- am-InGaZnO4, O atom (bonded to 1 In, 1 Ga and 2 Zn; 2.79 Å from the defect) at an O vacancy (charge 0; the missing O was bonded to 2 In and 2 Ga; nearest metals In at 1.6 Å, Ga at 2.0 Å, Ga at 2.4 Å, In at 2.6 Å and Zn at 2.9 Å): HSE06 on r²SCAN geometries (remark: such values missed their lab check; a learned potential made the glass) quadrupole coupling C_Q of ¹⁷O -2.29 MHz